Computed values

Formula & Case & Method & Remark & Quadrupole coupling eQVzz/h of ⁶³Cu [MHz] & Field-gradient asymmetry η \\
\hline
monoclinic HfO2 & defect pair of copper in an interstitial position and indium substituting for hafnium (Cu_{i}–In_{Hf}), charge +1, spin 1/2, about C1 symmetry, nucleus: Cu with 4 O at 1.90 to 1.93 Å, 1 In at 2.51 Å and 1 Hf at 2.58 Å, part of the defect and with the most spin & HSE06 hybrid DFT & not checked against measurements & 24.4 & 0.10 \\